DFT results

1. 4H-SiC [P63mc], Mg on Si's site next to interstitial C, 4H polytype, charge +1, spin 1/2, on the quasi-cubic site of Si, about Cs symmetry, nucleus: C with 4 Si at 1.87 to 1.90 Å, 4.27 Å from the atom with the most spin, mean of 2 alike: HSE06 ¹³C isotropic hyperfine parameter a_iso 11.2 MHz, axial component b of the carbon-13 hyperfine tensor (A∥ = a + 2b) 1.71 MHz, net unpaired spin inside the atomic Voronoi polyhedron 0.016 electrons, s-orbital spin population in the atom's PAW sphere 0.002 electrons, site-projected net spin of p character (PAW sphere) 0.009 electrons
2. diamond (carbon), vacancy–Be complex (V_C–Be_C), charge -2, spin 1, about C3v symmetry, nucleus: C with 4 C at 1.52 to 1.56 Å, 1.52 Å from the atom with the most spin, mean of 3 alike: PBEsol on HSE06 geometries ¹³C isotropic hyperfine parameter a_iso -6.40 MHz, axial component b of the carbon-13 hyperfine tensor (A∥ = a + 2b) 0.60 MHz, net unpaired spin inside the atomic Voronoi polyhedron 0.000 electrons